Calculated properties

Crystal; Symmetry; Method; CBM effective mass [m0]
LiGaC; F-43m; r2SCAN meta-GGA; 0.29
rhombohedral Ag2SiTeO6; R3, rhombohedral; GGA-PBEsol; 0.27
SnMg3SeTe3; Pmm2; r2SCAN meta-GGA; 0.49
KCsLiVTe4; I-4; SCAN+rVV10; 1.38